compound & system & functional & remark & result \\
\hline
gold interstitial in amorphous W$_{2}$N & starting positions at the largest voids, after relaxation, mean over sites & RPBE on r²SCAN geometries & the same calculation in r2SCAN missed its lab check; a learned potential made the glass; other atoms move most in some hops; the glass settled further at some sites; single hops understate the barrier to diffusion & energy barrier of the most facile single hop 2.24 eV; saddle-point energy of the lowest-barrier hop relative to bulk Au 2.71 eV \\
bare Pt(111) surface & tetrakis(tert-butoxo)hafnium adsorbed, 1.67 nm² of surface per supercell & r²SCAN+rVV10 & its electronic state is in doubt & change in the cell's dipole moment on adsorption (positive if its positive end points outward) 1.17 e Å; ΔΦ -1.26 eV; adsorption-energy ZPE correction -0.07 eV; entropy change on adsorption (harmonic approximation, 250 °C, 1 bar) -277 J/(mol K) \\
bare W(110) surface & reaction [C11H19O2]* + Hf(NMe2)4 → NMe2* + [C11H19O2]Hf(NMe2)3* (Hf(NMe2)4 = tetrakis(dimethylamido)hafnium) at a full inhibitor layer of 2,2,6,6-tetramethyl-3,5-heptanedione (enol) (bound by Hthd → C11H19O2* + ½ H2; 1.3 per nm²), 1.48 nm² of surface per supercell & rev-vdW-DF2//r²SCAN+rVV10 & not checked against measurements; from a constrained structure, not a true saddle & saddle-point energy relative to the isolated reactants 4.40 eV; reaction barrier from the adsorbed state 5.11 eV \\
wet chemical oxidation of the Ga-As bond in GaAs (cluster model GaCl$_{2}$(H$_{2}$O)-AsH$_{2}$) by aqueous Br$_{2}$ & stepwise oxidative pathway, 1 M etchant, 3 added explicit waters & LC-ωPBE-D3(BJ)/SMD//B3LYP-D4 & this method missed its lab check; includes the metal's uptake of water; the metal may hold too few waters & Gibbs energy of the fourth transition state relative to the separated reactants (Ga-Br forms and As-Br breaks, 25 °C) -129.0 kJ/mol; Gibbs energy of the fourth intermediate relative to the separated reactants (with the bond whole and a new group other than water on the metal after the oxidant has split, 25 °C) -135.0 kJ/mol; Gibbs energy of the fifth intermediate relative to the separated reactants (with the bond whole and a new group other than water on the metal after the oxidant has split, 25 °C) -169.2 kJ/mol; Gibbs energy of the sixth transition state relative to the separated reactants (As-Br forms and H transfer, 25 °C) -142.5 kJ/mol; Gibbs energy of the sixth intermediate relative to the separated reactants (with the bond whole and a new group other than water on the metal after the oxidant has split, 25 °C) -169.6 kJ/mol; Gibbs energy of the seventh transition state relative to the separated reactants (Ga-As breaks, 25 °C) -136.8 kJ/mol \\
oxidation of the Ge–H bond in the Ge cluster model GeH(GeH$_{3}$)$_{2}$-H by peracetic acid in aqueous solution & one-step oxidation pathway at c$_{etchant}$ = 1 M, model with 3 additional explicit H₂O & PBE0-D3(BJ)/SMD//B3LYP-D4 & this method missed its lab check & Gibbs free energy of association of the separated reactants into the reactant complex at 25 °C 18.8 kJ mol⁻¹; free energy barrier from the separated reactants at 25 °C for forming Ge–O and H–O bonds and breaking Ge–H and O–O bonds with transfer of 2 H 96.1 kJ mol⁻¹; Gibbs free energy of the product complex relative to the separated reactants at 25 °C -339.1 kJ mol⁻¹ \\
gas-phase dissociation Rh(hfac)(cod) → Rh(cod) + hfac & cod: 1,5-cyclooctadiene, hfac: hexafluoroacetylacetonato & B2GP-PLYP-D3(BJ)//ωB97X-D3(BJ) & not checked against measurements & bond cleavage energy at 0 K 4.98 eV \\
the third transition state in the aqueous cleavage of the Si-Si bond of Si(SiH3)(OH)2-SiH3 (a cluster model of silicon) by F⁻ & 3 further explicit waters, etchant at 1 mol/L, associative path; at this point: H transfer & ωB97M-V/SMD//B3LYP-D4 & - & intrinsic atomic orbital partial charge on the central silicon atom 1.58 e; IAO charge q(Si) of the leaving atom -0.09 e \\
amorphous oxide of In and Zn in the atomic ratio 1:2 & O atom (bonded to 1 In and 3 Zn; 3.03 Å from the defect) at an O vacancy (charge +2; the missing O was bonded to 1 In and 3 Zn; nearest metals Zn at 2.0 Å, Zn at 2.2 Å, In at 2.4 Å, Zn at 2.7 Å and Zn at 3.3 Å) & HSE06 on r²SCAN geometries & such values missed their lab check; a learned potential made the glass; includes a lasting rearrangement of the glass & ¹⁷O C_Q 3.02 MHz \\
unimolecular decomposition of CH$_{2}$FCHF(g) to C$_{2}$H$_{3}$F(g) and F(g) & parent molecule: 1,2-difluoroethyl radical & CCSD(T)//ωB97X-D3(BJ) & not checked against measurements & bond cleavage energy at 0 K 1.88 eV \\
gas-phase reaction InBr3(OH2) → InBr3 + H2O & - & ωB97M-V//PBE0-D3(BJ) & this method missed its lab check & BDE_298 72.8 kJ mol⁻¹; ΔG$_{rxn}$ at 298 K and 1 bar 36 kJ mol⁻¹; ΔG$_{rxn}$ at 500 K and 1 bar 11 kJ mol⁻¹; ΔG$_{rxn}$ at 700 K and 1 bar -14 kJ mol⁻¹ \\
pseudomorphic Mo overlayer on Ir(111) & - & RPBE & the same calculation in r2SCAN+rVV10 missed its lab check on wetting & differential formation energy per atom of monolayer 1, unstrained bulk metal reference (wetting if negative) 0.05 eV; formation energy per atom of monolayer 2 relative to the unstrained bulk metal 0.29 eV; formation energy per atom of monolayer 3 relative to the unstrained bulk metal 0.35 eV; γ(1 ML/substrate) − γ(bare substrate), with μ$_{metal}$ = E$_{bulk}$ 0.12 J m-2; mean adatom binding energy in the first ML, gas-phase atom reference (positive = bound) 5.60 eV; energy per atom to bury the first monolayer beneath the top substrate layer -0.90 eV \\
hydrogenated amorphous silicon carbonitride (a-SiCN:H, 39 at.% H, Si$_{36}$N$_{22}$C$_{28}$H$_{54}$ cell) & reaction Si-H + NH3 → Si-NH2 + H2 of one molecule with one Si-H bond, one representative 1.47 Å bond, attacked Si coordinated by 1 H and 3 N, leaving H by 1 Si & transition-state theory on r²SCAN+rVV10 & not checked against measurements; the glass is a bond-switching model; no tunnelling or back reaction & log10 of the attempt frequency in s⁻¹ at 25 °C, including the zero-point energy factor 12.7; log10 of the rate constant in s⁻¹ from the pre-reaction complex at 400 °C -5.0; base-10 logarithm of the per-bond reaction rate in s⁻¹ under equilibrium with the gas phase (p = 1 bar, T = 400 °C) -7.1; log10 of the attempt frequency in s⁻¹ at 400 °C, including the zero-point energy factor 11.3; log10 of the rate constant in s⁻¹ from the pre-reaction complex at 900 °C 1.5; base-10 logarithm of the per-bond reaction rate in s⁻¹ under equilibrium with the gas phase (p = 1 bar, T = 900 °C) -1.5 \\